binary-encounter-Bethe (BEB) theory on Hartree-Fock orbitals with an ωB97M-V threshold run on gaseous SnF(NH2)2, name: diamidofluorotin (remark: not checked against measurements) finished: Maxwellian electron-impact ionization rate coefficient at Te = 2 eV = 2.7e-16 m³/s, Maxwellian electron-impact ionization rate coefficient at Te = 3 eV = 1.9e-15 m³/s, Maxwellian electron-impact ionization rate coefficient at Te = 5 eV = 1.2e-14 m³/s, Maxwellian electron-impact ionization rate coefficient at Te = 10 eV = 6.1e-14 m³/s
binary-encounter-Bethe (BEB) theory on Hartree-Fock orbitals with an ωB97M-V threshold run on gaseous V(OiPr)2, name: diisopropoxovanadium (remark: not checked against measurements; Hartree-Fock's electronic state may differ from DFT's) finished: Maxwellian electron-impact ionization rate coefficient at Te = 2 eV = 4.6e-16 m³/s, Maxwellian electron-impact ionization rate coefficient at Te = 3 eV = 3.6e-15 m³/s, Maxwellian electron-impact ionization rate coefficient at Te = 5 eV = 2.5e-14 m³/s, Maxwellian electron-impact ionization rate coefficient at Te = 10 eV = 1.4e-13 m³/s
binary-encounter-Bethe (BEB) theory on Hartree-Fock orbitals with an ωB97M-V threshold run on gaseous GeCl2(C2H4), name: dichloro(ethylene)germanium (remark: not checked against measurements) finished: Maxwellian electron-impact ionization rate coefficient at Te = 2 eV = 3.7e-16 m³/s, Maxwellian electron-impact ionization rate coefficient at Te = 3 eV = 3.1e-15 m³/s, Maxwellian electron-impact ionization rate coefficient at Te = 5 eV = 2.1e-14 m³/s, Maxwellian electron-impact ionization rate coefficient at Te = 10 eV = 1.1e-13 m³/s
binary-encounter-Bethe (BEB) theory on Hartree-Fock orbitals with an ωB97M-V threshold run on gaseous SiCpMe2, name: (cyclopentadienyl)dimethylsilicon (remark: not checked against measurements) finished: Maxwellian electron-impact ionization rate coefficient at Te = 2 eV = 1.1e-15 m³/s, Maxwellian electron-impact ionization rate coefficient at Te = 3 eV = 6.2e-15 m³/s, Maxwellian electron-impact ionization rate coefficient at Te = 5 eV = 3.3e-14 m³/s, Maxwellian electron-impact ionization rate coefficient at Te = 10 eV = 1.5e-13 m³/s
binary-encounter-Bethe (BEB) theory on Hartree-Fock orbitals with an ωB97M-V threshold run on gaseous Sn(SiH3), name: (silyl)tin (remark: not checked against measurements) finished: Maxwellian electron-impact ionization rate coefficient at Te = 2 eV = 1.3e-15 m³/s, Maxwellian electron-impact ionization rate coefficient at Te = 3 eV = 6.6e-15 m³/s, Maxwellian electron-impact ionization rate coefficient at Te = 5 eV = 2.8e-14 m³/s, Maxwellian electron-impact ionization rate coefficient at Te = 10 eV = 1e-13 m³/s
binary-encounter-Bethe (BEB) theory on Hartree-Fock orbitals with an ωB97M-V threshold run on gaseous Hf(NEt2)2, name: bis(diethylamido)hafnium (remark: not checked against measurements; Hartree-Fock's electronic state may differ from DFT's) finished: Maxwellian electron-impact ionization rate coefficient at Te = 2 eV = 3.3e-15 m³/s, Maxwellian electron-impact ionization rate coefficient at Te = 3 eV = 1.4e-14 m³/s, Maxwellian electron-impact ionization rate coefficient at Te = 5 eV = 5.9e-14 m³/s, Maxwellian electron-impact ionization rate coefficient at Te = 10 eV = 2.4e-13 m³/s
binary-encounter-Bethe (BEB) theory on Hartree-Fock orbitals with an ωB97M-V threshold run on gaseous InMe2(CH2Ph), name: (benzyl)dimethylindium (remark: not checked against measurements) finished: Maxwellian electron-impact ionization rate coefficient at Te = 2 eV = 1.1e-15 m³/s, Maxwellian electron-impact ionization rate coefficient at Te = 3 eV = 6.9e-15 m³/s, Maxwellian electron-impact ionization rate coefficient at Te = 5 eV = 3.8e-14 m³/s, Maxwellian electron-impact ionization rate coefficient at Te = 10 eV = 1.8e-13 m³/s
binary-encounter-Bethe (BEB) theory on Hartree-Fock orbitals with an ωB97M-V threshold run on gaseous i-C3F7, name: heptafluoroisopropyl radical (remark: not checked against measurements) finished: Maxwellian electron-impact ionization rate coefficient at Te = 2 eV = 2.8e-17 m³/s, Maxwellian electron-impact ionization rate coefficient at Te = 3 eV = 3.2e-16 m³/s, Maxwellian electron-impact ionization rate coefficient at Te = 5 eV = 3.5e-15 m³/s, Maxwellian electron-impact ionization rate coefficient at Te = 10 eV = 3.2e-14 m³/s
binary-encounter-Bethe (BEB) theory on Hartree-Fock orbitals with an ωB97M-V threshold run on gaseous Rh(hfac)(cod), name: (1,5-cyclooctadiene)(hexafluoroacetylacetonato)rhodium (remark: not checked against measurements; Hartree-Fock's electronic state may differ from DFT's) finished: Maxwellian electron-impact ionization rate coefficient at Te = 2 eV = 8.1e-16 m³/s, Maxwellian electron-impact ionization rate coefficient at Te = 3 eV = 5.9e-15 m³/s, Maxwellian electron-impact ionization rate coefficient at Te = 5 eV = 3.8e-14 m³/s, Maxwellian electron-impact ionization rate coefficient at Te = 10 eV = 2.2e-13 m³/s
binary-encounter-Bethe (BEB) theory on Hartree-Fock orbitals with an ωB97M-V threshold run on gaseous SbH2I, name: dihydridoiodoantimony (remark: not checked against measurements) finished: Maxwellian electron-impact ionization rate coefficient at Te = 2 eV = 6.3e-16 m³/s, Maxwellian electron-impact ionization rate coefficient at Te = 3 eV = 4.4e-15 m³/s, Maxwellian electron-impact ionization rate coefficient at Te = 5 eV = 2.4e-14 m³/s, Maxwellian electron-impact ionization rate coefficient at Te = 10 eV = 1e-13 m³/s
binary-encounter-Bethe (BEB) theory on Hartree-Fock orbitals with an ωB97M-V threshold run on gaseous GaEt2Cl, name: chlorodiethylgallium (remark: not checked against measurements) finished: Maxwellian electron-impact ionization rate coefficient at Te = 2 eV = 3.4e-16 m³/s, Maxwellian electron-impact ionization rate coefficient at Te = 3 eV = 3e-15 m³/s, Maxwellian electron-impact ionization rate coefficient at Te = 5 eV = 2.1e-14 m³/s, Maxwellian electron-impact ionization rate coefficient at Te = 10 eV = 1.2e-13 m³/s
binary-encounter-Bethe (BEB) theory on Hartree-Fock orbitals with an ωB97M-V threshold run on gaseous InH2(iPr), name: dihydrido(isopropyl)indium (remark: not checked against measurements) finished: Maxwellian electron-impact ionization rate coefficient at Te = 2 eV = 4.1e-16 m³/s, Maxwellian electron-impact ionization rate coefficient at Te = 3 eV = 3e-15 m³/s, Maxwellian electron-impact ionization rate coefficient at Te = 5 eV = 1.9e-14 m³/s, Maxwellian electron-impact ionization rate coefficient at Te = 10 eV = 9.3e-14 m³/s
binary-encounter-Bethe (BEB) theory on Hartree-Fock orbitals with an ωB97M-V threshold run on gaseous PH2(NCO), name: (isocyanato)phosphine (remark: not checked against measurements) finished: Maxwellian electron-impact ionization rate coefficient at Te = 2 eV = 1.7e-16 m³/s, Maxwellian electron-impact ionization rate coefficient at Te = 3 eV = 1.4e-15 m³/s, Maxwellian electron-impact ionization rate coefficient at Te = 5 eV = 9.3e-15 m³/s, Maxwellian electron-impact ionization rate coefficient at Te = 10 eV = 5e-14 m³/s
binary-encounter-Bethe (BEB) theory on Hartree-Fock orbitals with an ωB97M-V threshold run on gaseous c-C3F6O, name: hexafluoropropylene oxide (remark: not checked against measurements) finished: Maxwellian electron-impact ionization rate coefficient at Te = 2 eV = 1.8e-17 m³/s, Maxwellian electron-impact ionization rate coefficient at Te = 3 eV = 2.8e-16 m³/s, Maxwellian electron-impact ionization rate coefficient at Te = 5 eV = 3.5e-15 m³/s, Maxwellian electron-impact ionization rate coefficient at Te = 10 eV = 3.3e-14 m³/s
binary-encounter-Bethe (BEB) theory on Hartree-Fock orbitals with an ωB97M-V threshold run on gaseous AsH(CF3), name: hydrido(trifluoromethyl)arsenic (remark: not checked against measurements) finished: Maxwellian electron-impact ionization rate coefficient at Te = 2 eV = 1.4e-16 m³/s, Maxwellian electron-impact ionization rate coefficient at Te = 3 eV = 1.2e-15 m³/s, Maxwellian electron-impact ionization rate coefficient at Te = 5 eV = 7.8e-15 m³/s, Maxwellian electron-impact ionization rate coefficient at Te = 10 eV = 4.4e-14 m³/s
binary-encounter-Bethe (BEB) theory on Hartree-Fock orbitals with an ωB97M-V threshold run on gaseous YCl, name: yttrium monochloride (remark: not checked against measurements; Hartree-Fock's electronic state may differ from DFT's) finished: Maxwellian electron-impact ionization rate coefficient at Te = 2 eV = 2.3e-15 m³/s, Maxwellian electron-impact ionization rate coefficient at Te = 3 eV = 9.3e-15 m³/s, Maxwellian electron-impact ionization rate coefficient at Te = 5 eV = 3.3e-14 m³/s, Maxwellian electron-impact ionization rate coefficient at Te = 10 eV = 1.1e-13 m³/s
binary-encounter-Bethe (BEB) theory on Hartree-Fock orbitals with an ωB97M-V threshold run on gaseous CHF2CF2CH2F, name: 1,1,2,2,3-pentafluoropropane (remark: not checked against measurements; its ionization threshold is unsure) finished: Maxwellian electron-impact ionization rate coefficient at Te = 2 eV = 2.4e-17 m³/s, Maxwellian electron-impact ionization rate coefficient at Te = 3 eV = 3.5e-16 m³/s, Maxwellian electron-impact ionization rate coefficient at Te = 5 eV = 4.1e-15 m³/s, Maxwellian electron-impact ionization rate coefficient at Te = 10 eV = 3.6e-14 m³/s
binary-encounter-Bethe (BEB) theory on Hartree-Fock orbitals with an ωB97M-V threshold run on gaseous GeMe(OMe)3, name: trimethoxy(methyl)germane (remark: not checked against measurements) finished: Maxwellian electron-impact ionization rate coefficient at Te = 2 eV = 2.1e-16 m³/s, Maxwellian electron-impact ionization rate coefficient at Te = 3 eV = 2.1e-15 m³/s, Maxwellian electron-impact ionization rate coefficient at Te = 5 eV = 1.7e-14 m³/s, Maxwellian electron-impact ionization rate coefficient at Te = 10 eV = 1e-13 m³/s
binary-encounter-Bethe (BEB) theory on Hartree-Fock orbitals with an ωB97M-V threshold run on gaseous BCl2(NH2), name: aminodichloroborane (remark: not checked against measurements) finished: Maxwellian electron-impact ionization rate coefficient at Te = 2 eV = 1.5e-16 m³/s, Maxwellian electron-impact ionization rate coefficient at Te = 3 eV = 1.5e-15 m³/s, Maxwellian electron-impact ionization rate coefficient at Te = 5 eV = 1.2e-14 m³/s, Maxwellian electron-impact ionization rate coefficient at Te = 10 eV = 6.6e-14 m³/s
binary-encounter-Bethe (BEB) theory on Hartree-Fock orbitals with an ωB97M-V threshold run on gaseous c-C4F6, name: hexafluorocyclobutene (remark: not checked against measurements) finished: Maxwellian electron-impact ionization rate coefficient at Te = 2 eV = 4.2e-17 m³/s, Maxwellian electron-impact ionization rate coefficient at Te = 3 eV = 4.9e-16 m³/s, Maxwellian electron-impact ionization rate coefficient at Te = 5 eV = 4.8e-15 m³/s, Maxwellian electron-impact ionization rate coefficient at Te = 10 eV = 3.9e-14 m³/s
binary-encounter-Bethe (BEB) theory on Hartree-Fock orbitals with an ωB97M-V threshold run on gaseous IrO2Cl2, name: dichlorodioxoiridium (remark: not checked against measurements; its ionization threshold is unsure; Hartree-Fock's electronic state may differ from DFT's) finished: Maxwellian electron-impact ionization rate coefficient at Te = 2 eV = 1.4e-16 m³/s, Maxwellian electron-impact ionization rate coefficient at Te = 3 eV = 1.5e-15 m³/s, Maxwellian electron-impact ionization rate coefficient at Te = 5 eV = 1.2e-14 m³/s, Maxwellian electron-impact ionization rate coefficient at Te = 10 eV = 7.1e-14 m³/s
binary-encounter-Bethe (BEB) theory on Hartree-Fock orbitals with an ωB97M-V threshold run on gaseous SrCl2, name: strontium dichloride (remark: not checked against measurements) finished: Maxwellian electron-impact ionization rate coefficient at Te = 2 eV = 4.6e-16 m³/s, Maxwellian electron-impact ionization rate coefficient at Te = 3 eV = 3.7e-15 m³/s, Maxwellian electron-impact ionization rate coefficient at Te = 5 eV = 2.2e-14 m³/s, Maxwellian electron-impact ionization rate coefficient at Te = 10 eV = 9.7e-14 m³/s
binary-encounter-Bethe (BEB) theory on Hartree-Fock orbitals with an ωB97M-V threshold run on gaseous [CuI]2, name: copper monoiodide dimer (remark: not checked against measurements; Hartree-Fock's electronic state may differ from DFT's) finished: Maxwellian electron-impact ionization rate coefficient at Te = 2 eV = 8.1e-16 m³/s, Maxwellian electron-impact ionization rate coefficient at Te = 3 eV = 5.4e-15 m³/s, Maxwellian electron-impact ionization rate coefficient at Te = 5 eV = 2.9e-14 m³/s, Maxwellian electron-impact ionization rate coefficient at Te = 10 eV = 1.3e-13 m³/s
binary-encounter-Bethe (BEB) theory on Hartree-Fock orbitals with an ωB97M-V threshold run on gaseous Mo(NMe2)2, name: bis(dimethylamido)molybdenum (remark: not checked against measurements; Hartree-Fock's electronic state may differ from DFT's) finished: Maxwellian electron-impact ionization rate coefficient at Te = 2 eV = 1.2e-15 m³/s, Maxwellian electron-impact ionization rate coefficient at Te = 3 eV = 6.6e-15 m³/s, Maxwellian electron-impact ionization rate coefficient at Te = 5 eV = 3.4e-14 m³/s, Maxwellian electron-impact ionization rate coefficient at Te = 10 eV = 1.6e-13 m³/s
binary-encounter-Bethe (BEB) theory on Hartree-Fock orbitals with an ωB97M-V threshold run on gaseous RuF(CO)4, name: tetracarbonylfluororuthenium (remark: not checked against measurements; Hartree-Fock's electronic state may differ from DFT's) finished: Maxwellian electron-impact ionization rate coefficient at Te = 2 eV = 2.5e-16 m³/s, Maxwellian electron-impact ionization rate coefficient at Te = 3 eV = 1.8e-15 m³/s, Maxwellian electron-impact ionization rate coefficient at Te = 5 eV = 1.2e-14 m³/s, Maxwellian electron-impact ionization rate coefficient at Te = 10 eV = 7.6e-14 m³/s
binary-encounter-Bethe (BEB) theory on Hartree-Fock orbitals with an ωB97M-V threshold run on gaseous SiMe(NH2)3, name: triamino(methyl)silane (remark: not checked against measurements) finished: Maxwellian electron-impact ionization rate coefficient at Te = 2 eV = 3.2e-16 m³/s, Maxwellian electron-impact ionization rate coefficient at Te = 3 eV = 2.6e-15 m³/s, Maxwellian electron-impact ionization rate coefficient at Te = 5 eV = 1.7e-14 m³/s, Maxwellian electron-impact ionization rate coefficient at Te = 10 eV = 9e-14 m³/s
binary-encounter-Bethe (BEB) theory on Hartree-Fock orbitals with an ωB97M-V threshold run on gaseous MoO(OMe)2, name: dimethoxooxomolybdenum (remark: not checked against measurements; Hartree-Fock's electronic state may differ from DFT's; a ground state's spin is unsure) finished: Maxwellian electron-impact ionization rate coefficient at Te = 2 eV = 5.9e-16 m³/s, Maxwellian electron-impact ionization rate coefficient at Te = 3 eV = 3.4e-15 m³/s, Maxwellian electron-impact ionization rate coefficient at Te = 5 eV = 1.8e-14 m³/s, Maxwellian electron-impact ionization rate coefficient at Te = 10 eV = 9.2e-14 m³/s
binary-encounter-Bethe (BEB) theory on Hartree-Fock orbitals with an ωB97M-V threshold run on gaseous RuO2F, name: fluorodioxoruthenium (remark: not checked against measurements; its ionization threshold is unsure; Hartree-Fock's electronic state may differ from DFT's) finished: Maxwellian electron-impact ionization rate coefficient at Te = 2 eV = 4.8e-17 m³/s, Maxwellian electron-impact ionization rate coefficient at Te = 3 eV = 5.4e-16 m³/s, Maxwellian electron-impact ionization rate coefficient at Te = 5 eV = 4.9e-15 m³/s, Maxwellian electron-impact ionization rate coefficient at Te = 10 eV = 3.4e-14 m³/s
binary-encounter-Bethe (BEB) theory on Hartree-Fock orbitals with an ωB97M-V threshold run on gaseous MnBr3, name: manganese tribromide (remark: not checked against measurements; its ionization threshold is unsure; Hartree-Fock's electronic state may differ from DFT's) finished: Maxwellian electron-impact ionization rate coefficient at Te = 2 eV = 4.1e-16 m³/s, Maxwellian electron-impact ionization rate coefficient at Te = 3 eV = 3.5e-15 m³/s, Maxwellian electron-impact ionization rate coefficient at Te = 5 eV = 2.2e-14 m³/s, Maxwellian electron-impact ionization rate coefficient at Te = 10 eV = 1.1e-13 m³/s
binary-encounter-Bethe (BEB) theory on Hartree-Fock orbitals with an ωB97M-V threshold run on gaseous VH3, name: vanadium trihydride (remark: not checked against measurements; its ionization threshold is unsure; Hartree-Fock's electronic state may differ from DFT's) finished: Maxwellian electron-impact ionization rate coefficient at Te = 2 eV = 2.5e-16 m³/s, Maxwellian electron-impact ionization rate coefficient at Te = 3 eV = 1.9e-15 m³/s, Maxwellian electron-impact ionization rate coefficient at Te = 5 eV = 1.1e-14 m³/s, Maxwellian electron-impact ionization rate coefficient at Te = 10 eV = 4.8e-14 m³/s
binary-encounter-Bethe (BEB) theory on Hartree-Fock orbitals with an ωB97M-V threshold run on gaseous SiMeBr, name: bromo(methyl)silicon (remark: not checked against measurements) finished: Maxwellian electron-impact ionization rate coefficient at Te = 2 eV = 4.8e-16 m³/s, Maxwellian electron-impact ionization rate coefficient at Te = 3 eV = 3.4e-15 m³/s, Maxwellian electron-impact ionization rate coefficient at Te = 5 eV = 1.9e-14 m³/s, Maxwellian electron-impact ionization rate coefficient at Te = 10 eV = 8.7e-14 m³/s
binary-encounter-Bethe (BEB) theory on Hartree-Fock orbitals with an ωB97M-V threshold run on gaseous Ge(CF3), name: (trifluoromethyl)germanium (remark: not checked against measurements) finished: Maxwellian electron-impact ionization rate coefficient at Te = 2 eV = 3.6e-16 m³/s, Maxwellian electron-impact ionization rate coefficient at Te = 3 eV = 2.1e-15 m³/s, Maxwellian electron-impact ionization rate coefficient at Te = 5 eV = 1e-14 m³/s, Maxwellian electron-impact ionization rate coefficient at Te = 10 eV = 4.8e-14 m³/s